Calculated properties

Compound & Symmetry & System & Functional & Remark & Result \\
\hline
OH⁻-induced splitting of the Si–N bond of the water-solvated silicon nitride cluster Si(NHSiH$_3$)$_3$-NH$_2$ & - & microsolvated by 3 extra waters, 1 mol/L etchant, associative route & DLPNO-CCSD(T)/CBS//B3LYP-D4 plus ωB97M-V/SMD solvation & this method missed its lab check & free energy of the pre-reaction complex with respect to the isolated reactants at 25 °C 33.2 kJ/mol; G(TS1) − G(separated reactants) for Si–O formation at 25 °C 59.6 kJ/mol; ΔG for forming the first intermediate, an adduct, from the separate reactants at 25 °C 31.7 kJ/mol; G(TS2) − G(separated reactants) for H transfer at 25 °C 36.3 kJ/mol; relative Gibbs energy of the adduct INT2 (25 °C, separated reactants as zero) 19.1 kJ/mol; G(product complex) − G(separated reactants) at 25 °C -50.7 kJ/mol \\
amorphous TiO2 with 4.1 OH per nm² & - & reaction O-H* + Ru(tmm)(CO)3 → O-Ru(CO)3(tmm·H)* (Ru(tmm)(CO)3 = tricarbonyl(trimethylenemethane)ruthenium) at a full inhibitor layer of butylphosphonic acid (bound by BuPO3H2 + OH* → PC4H10O3* + H2O; 3.4 per nm²), less one molecule per cell,, 1.46 nm² cell & rev-vdW-DF2//r2SCAN+rVV10 & not checked against measurements; a higher saddle may lie on the way; a lower path may exist; from a constrained structure, not a true saddle; one patch of a glass that a learned potential made; the reference layer relaxed to a lower form & ΔE‡ relative to the separated reactants 2.29 eV; E$_a$ from the adsorbed state 2.77 eV; change in transition-state energy on inhibition, inhibited minus uninhibited, most favourable site on each surface 1.94 eV \\
gas-phase ion-pair formation e⁻ + SiCl3(OtBu) → SiCl3⁻ + OtBu⁺ (rearranged) + e⁻ & - & - & r2SCAN-D4//ωB97X-D3(BJ) & not checked against measurements & minimum energy thermochemically required for the reaction at 0 K 7.99 eV \\
AlN:Zn,Zr (25 and 25 cat%, respectively), layered hexagonal structure with the layers fixed flat & - & σ = 0, single SQS configuration, Al$_{24}$Zn$_{12}$Zr$_{12}$N$_{48}$ & r2SCAN+rVV10 & - & cell volume per cation 22.82 Å³; c/a 1.282 \\
freestanding ZnO thin film with (10$\bar{1}$0) orientation and 6 cation layers derived from the wurtzite structure (P63mc) & - & 2×1 cell, with 1 × (3 O replaced by 2 N) on each face per 34 Å² cell & r2SCAN+rVV10 & not checked against measurements & vertical distance from cation layer 1 to cation layer 2, counted from the surface and averaged over the upper and lower faces 2.628 angstrom; vertical distance from cation layer 2 to cation layer 3, counted from the surface and averaged over the upper and lower faces 2.821 angstrom; vertical distance from cation layer 3 to cation layer 4, counted from the surface and averaged over the upper and lower faces 2.803 angstrom \\
silylation channel of the gas-phase SiH$_3$N(CH$_3$)$_2$ + SiH$_4$ reaction leading to CH$_3$N(CH$_3$)SiH$_2$SiH$_3$ + H$_2$ & - & - & ωB97M-V//ωB97X-D3(BJ) & not checked against measurements & ΔH$_{rxn}$ at 298 K 21.6 kJ/mol; ΔG of reaction at 100 °C and 1 bar 26.9 kJ/mol; ΔG of reaction at 200 °C and 1 bar 28.3 kJ/mol; ΔG of reaction at 300 °C and 1 bar 29.2 kJ/mol; ΔG of reaction at 400 °C and 1 bar 30.0 kJ/mol \\
Si DB backed by three C atoms near the 4H-SiC(0001)/Al$_2$O$_3$ interface & - & 0.8 Å into the 4H-SiC from interface 1, the Si face, (0001), of 4H-SiC against Al2O3, total charge 0, reaction: Si• + HF → Si-F + H & HSE06 & one path at one site in one model; not checked against measurements & initial-state energy relative to the isolated neutral dangling bond and gas-phase HF -0.26 eV; E$_{FS}$ − E(DB⁰) − E(HF, gas) -0.04 eV; reaction energy for infinitely separated reactants and products -0.59 eV \\
HCOOH(ads) → CHOH(ads) + O(ads) on Rh(111) at a Cl precoverage of 6.0 nm⁻² & - & cell cross-section 1.01 nm^2 & r2SCAN+rVV10//rev-vdW-DF2 & the same calculation in rev-vdW-DF2 missed its lab check on clean surfaces' barriers; the slab's lower magnetic state isn't used & activation energy (E$_a$) relative to the adsorbed reactant state 1.71 eV; reverse activation barrier from the separately adsorbed products 0.87 eV; energy of the activated complex relative to the reactant in the gas phase 0.78 eV; change in transition-state energy from the clean surface, with both energies relative to the gas 0.67 eV \\
gaseous WF2(NH2) & - & name: amidodifluorotungsten & ωB97M-V//ωB97X-D3(BJ) & - & tungsten 6s content of the orbital containing the added electron in the relaxed negative ion 47 %; tungsten 5d content of the orbital containing the added electron in the relaxed negative ion 44 %; excess-electron MO fraction outside the free atoms' occupied AO shells (optimized anion) 7 %; r$_{rms}$ (added-electron orbital, anion at its optimized geometry) 2.2 angstrom \\
interstitial O atom in a TiN(111)/amorphous HfO$_2$/TiN(111) structure with 5.2 O/nm² added & - & separation of 1.3 Å from the electrode's top atomic plane facing interface 1, areal concentration 8.6×10¹³ cm⁻² & HSE06 & one site in one model; the defect moves or rebonds away from this site; includes a wider rearrangement of the stack; run without spin; only its sign was checked against measurements & shift in electron barrier height (positive if the EWF increases) 0.62 eV \\
amorphous InGaZnO4 & - & O atom (neighbours Ga at 1.93 Å (which has 5 O), Zn at 2.15 Å (4 O), In at 2.23 Å (6 O), In at 2.23 Å (4 O); 2.47 Å from the defect) at an O vacancy (charge +2; the missing O was bonded to 1 In, 1 Ga and 1 Zn; nearest metals Ga at 2.1 Å, Zn at 2.1 Å, In at 2.5 Å, Ga at 3.0 Å and Zn at 3.4 Å) & LAK with a full core hole on r2SCAN geometries & such values missed their lab check; a learned potential made the glass & oxygen K-edge absorption threshold shift ΔE relative to the same atom in the absence of the defect 0.03 eV; shift of the intensity-weighted mean energy of the O K-edge absorption vs. the same atom with the defect absent -0.01 eV \\
methylated amorphous SiO2 (a model of SiOCH), with 2.8 Si-CH3 and 1.4 OH per nm² & - & tris(acetylacetonato)ruthenium adsorbed on a full inhibitor layer of bis(dimethylamino)dimethylsilane (bound by SiMe2(NMe2)2 + H* → SiC4H12N* + C2H7N; 0.7 per nm²), 1.45 nm² cell & transition-state theory on rev-vdW-DF2//r2SCAN+rVV10 & not checked against measurements; crowded by its periodic images; one patch of a glass that a learned potential made; the slab may have a lower form; with estimated vibrations & k$_B$ T² d ln k$_{des}$/dT for molecular desorption at 250 °C 0.84 eV; log10 of the molecular desorption rate constant in s⁻¹ at 150 °C 9.3; log10 of the molecular desorption rate constant in s⁻¹ at 250 °C 11.2; log10 of the molecular desorption rate constant in s⁻¹ at 350 °C 12.5 \\
one Re adatom on free-standing graphene with a V2(H)4 divacancy, i.e. one H bonded to each of the 4 rim atoms & - & - & r2SCAN+rVV10 & not checked against measurements; the highest hop lies on one face, not in the crossing; assumes that the spin changes freely; leaving the opening costs more; a lower state that displaces an atom of the sheet isn't counted & ΔE‡ for passage through the sheet from the most stable site 2.31 eV \\
F dopant at the O site of amorphous In-Ga-O with cation ratio In:Ga = 1:2 & - & on O site, pre-defect bond distances to Ga/In/In = 1.82/2.10/2.21 Å, E$_C$ − E$_F$ = 0, w.r.t. ½F$_2$ and ½O$_2$ & HISS & a learned potential made the glass; not checked against measurements; one site in one model & energy of formation for charge state +1 -0.47 eV \\
bare W(110) slab & - & N atom (in C5H15N2Si; bonded to 2 C and Si) of reacted SiMe2(NMe2)2 (split into C5H15N2Si (on W) and CH3 (on W)), surface concentration Γ = 0.88 nm⁻² & PBEsol ΔSCF on r2SCAN+rVV10 geometries & its lab check passed, but had no case like this; other products may be lower & N 1s core-level binding energy (CLBE, Fermi-level reference, aligned to one measured peak) 398.42 eV \\
e + WCl$_5$(OH$_2$) → Cl + WCl$_4$(OH$_2$)+ + 2e (dissociative ionization, gas phase) & - & - & ωB97M-V//ωB97X-D3(BJ) & not checked against measurements & minimum energy thermochemically required for the reaction at 0 K 10.38 eV \\
the reaction Al(N(CH3)2)(EtCp)* → Al(N(CH3)2)* + (EtCp)* on Al/Ni-terminated NiAl(110) & - & - & rev-vdW-DF2 & this method missed its lab check; no saddle, as the path falls straight to the products & forward barrier on the proposed reaction coordinate, measured from the adsorbed reactant 1.10 eV \\
pair of bare Ru(0001) and, as its reference, amorphous SiO$_2$ with 4.1 OH/nm² & - & initial uptake of bis(acetylacetonato)dicarbonylruthenium with no inhibitor, gas-phase precursor at a pressure of 10 Pa & transition-state theory on rev-vdW-DF2//r2SCAN+rVV10 (no better than guessing on published processes) & this method missed its lab check on sticking probabilities; first steps on ideal surfaces, not a film's selectivity; one patch of a glass that a learned potential made; the slab has a lower form; this approach missed its lab check on selectivity; uptake on Ru(0001) may be too high; uptake on SiO2 is rough & log10 of the relative uptake rate on Ru(0001) versus SiO$_2$ at 250 °C 11.5; log10 of the relative uptake rate on Ru(0001) versus SiO$_2$ at 350 °C 10.0 \\
gas-phase reaction SiF(CH3)3 → SiF(CH3)2 + CH3 & - & - & optB88-vdW//PBE0-D3(BJ) & not checked against measurements & enthalpy of reaction at 298 K 374.5 kJ/mol \\
ZrHfO$_4$ & Pc & Cu-on-Hf substitution, polar orthorhombic phase, Hf and Zr in alternate (001) planes, charge +2, spin 3/2, about C1 symmetry, nucleus: Cu with 4 O at 1.80 to 1.87 Å, part of the defect, 2.78 Å from the atom with the most spin & r2SCAN on HSE06 geometries & not checked against measurements; a lower, rearranged state exists & copper-63 quadrupolar coupling constant 77.8 MHz \\
the gas-phase ion-pair formation e⁻ + Si(SiCl3)Cl → SiCl⁺ + SiCl3⁻ + e⁻ & - & - & r2SCAN-D4//ωB97X-D3(BJ) & not checked against measurements & minimum energy thermochemically required for the reaction at 0 K 7.14 eV \\
TiC & Fm-3m & slip by 1/2[1-10] on (111) & r2SCAN & not checked against measurements & γ$_{usf}$, relaxed parallel as well as perpendicular to the slip plane 2934 mJ/m²; normalised shear displacement at the peak of the γ-line, relaxed laterally and along the normal 0.5 \\
fcc Cu(111) / ≈10 Å melt-quenched a-W$_2$B / fcc Cu(111) & - & lowest-energy of 3 small samples, listed bottom to top, close-packed rows parallel, both leads aligned & RPBE & the same calculation in r2SCAN missed its lab check; a learned potential made the glass; the film has reacted with the leads & rigid work of separation at the weakest rigid cut 2.19 J m-2; W$_{sep}$ (relaxed) at the weakest rigid cut 2.15 J m-2; rigid W$_{sep}$ at the lower Cu/W$_2$B interface 3.14 J m-2; rigid W$_{sep}$ of the interface between W$_2$B and upper Cu 2.93 J m-2 \\
amorphous ZrO2 between TiN(001) electrodes & - & model's 4 O atoms bonded to two Zr in the amorphous ZrO2 in a stack & PBEsol on r2SCAN geometries & atoms' shifts narrowly missed their lab check; one small model of the interface; the stack has a lower, rebuilt form; the shift's zero is unsure by a few tenths of an eV & avg. initial-state O 1s BE shift vs. the mean BE in a-ZrO$_2$, 3–5.5 Å from the metal -0.50 eV; minimum initial-state O 1s core-level shift relative to the mean line in amorphous ZrO$_2$ 3 to 5.5 Å from the metal -0.79 eV; highest initial-state O 1s chemical shift referenced to the mean peak position in amorphous ZrO$_2$ between 3 and 5.5 Å from the metal -0.18 eV \\
free-standing ($\bar{1}$11) slab of monoclinic (P21/c) ZrO$_2$ with 5 cation layers & - & pristine surface, (2×1) cell & r2SCAN+rVV10 & this method missed its lab check & percent change in the distance between cation planes 1 and 2 with respect to the bulk (counting inward from each surface and averaging the two) 0.5 %; percent change in the distance between cation planes 2 and 3 with respect to the bulk (counting inward from each surface and averaging the two) 0.2 % \\
process e⁻ + AgCl(NH$_3$) → Ag(NH$_3$)⁻ + Cl (DEA, gas phase, product anion as loosely associated fragments) & - & - & B2GP-PLYP-D3(BJ)//ωB97X-D3(BJ) & not checked against measurements & minimum energy thermochemically required for the reaction at 0 K 3.02 eV \\
single W atom on suspended 1H-MoS$_2$ monolayer with a 21.8° 5-7 tilt grain boundary having S-S bonds & - & - & HSE06+rVV10 on r2SCAN+rVV10 geometries & the same calculation in r2SCAN+rVV10 missed its lab check & adsorption energy at the most stable site, relative to the isolated atom (positive = bound) 9.88 eV; ΔE at the most stable site, relative to an adatom on the defect-free sheet -8.04 eV \\
gaseous Al(C2H5)F2 & - & 10 Pa in a N$_2$ background of 100 Pa & unimolecular rate theory on r2SCAN-D4//PBE0-D3(BJ) & the same calculation in ωB97M-V missed its lab check on main-group rates & log10 of the total unimolecular decomposition rate constant in s⁻¹ at 100 °C, one-step channels -8.6; log10 of the total unimolecular decomposition rate constant in s⁻¹ at 200 °C, one-step channels -4.1; log10 of the total unimolecular decomposition rate constant in s⁻¹ at 300 °C, one-step channels -1.2; log10 of the total unimolecular decomposition rate constant in s⁻¹ at 400 °C, one-step channels 0.9; temperature at which the overall one-step unimolecular dissociation rate reaches 0.01 s⁻¹ 270 °C \\
one Hf atom on free-standing monolayer 1H-MoS2 with Nb in place of one Mo & - & at the transition state for passing through & r2SCAN+rVV10 & - & shortest hafnium–niobium distance 2.86 angstrom; E$_{def}$(sheet) 7.86 eV \\
Si–O bond cleavage in SiF$_3$-OSi(OH)$_2$F (a cluster model of SiO$_2$) by HF together with H$_3$O⁺ in aqueous solution & - & associative route in 1 M pre-associated etchant with 3 extra explicit solvent waters & ωB97M-V/C-PCM//B3LYP-D4 & this method missed its lab check & free energy of the pre-reaction complex with respect to the isolated reactants at 25 °C 36.4 kJ/mol; Gibbs free energy of the first transition state (Si-F bond formation and H transfer) relative to the separated reactants at 25 °C 61.9 kJ/mol; ΔG for forming the first intermediate, an adduct, from the separate reactants at 25 °C 39.3 kJ/mol; G(TS2) − ΣG(isolated reactants) for the Si–O bond-forming step at 25 °C 62.6 kJ/mol; relative Gibbs energy of the adduct INT2 (25 °C, separated reactants as zero) 54.9 kJ/mol; relative free energy ΔG of the adduct INT3 at 25 °C with the separated reactants as reference 44.4 kJ/mol \\
gaseous InI2 & - & name: indium diiodide & ωB97M-V//ωB97X-D3(BJ) & not checked against measurements & ionisation energy (vertical) 8.10 eV; IE_ad 7.39 eV; AEA 3.29 eV \\
uncovered TiN(100) compared with amorphous SiO$_2$ having an OH density of 4.1 nm⁻² & - & initial uptake of (2,4-dimethylpentadienyl)(ethylcyclopentadienyl)ruthenium after the inhibitor butanethiol (100 Pa; a layer with a one-molecule gap in each cell wherever it stays), gas-phase precursor at a pressure of 10 Pa & transition-state theory on rev-vdW-DF2//r2SCAN+rVV10 (no better than guessing on published processes) & this method missed its lab check on sticking probabilities; first steps on ideal surfaces, not a film's selectivity; one patch of a glass that a learned potential made; the limits are for a further step that takes 1 s or no time; the slab has a lower form; this approach missed its lab check on selectivity; uptake on SiO2 is rough; uptake on TiN(100) may be too low & lower-bound log₁₀ uptake-rate ratio, TiN(100)/SiO$_2$, at 150 °C -78.5; lower-bound log₁₀ uptake-rate ratio, TiN(100)/SiO$_2$, at 250 °C -56.6; lower-bound log₁₀ uptake-rate ratio, TiN(100)/SiO$_2$, at 350 °C -48.5; upper limit of log10 of the uptake rate on TiN(100) over that on SiO$_2$ at 150 °C -62.7; upper limit of log10 of the uptake rate on TiN(100) over that on SiO$_2$ at 250 °C -51.4; upper limit of log10 of the uptake rate on TiN(100) over that on SiO$_2$ at 350 °C -44.2 \\